amorphous multicomponent oxide with In, Ga and Zn cations in a mole ratio of 3:1:1, O atom (bonded to 3 In; 3.45 Å from the defect) at an O vacancy (charge +2; the missing O was bonded to 4 In; nearest metals In at 2.3 Å, In at 2.4 Å, In at 2.5 Å, In at 2.6 Å and In at 3.6 Å) / LAK on r2SCAN geometries (remark: such values missed their lab check; a learned potential made the glass) / quadrupole coupling C_Q of ¹⁷O: 4.03 MHz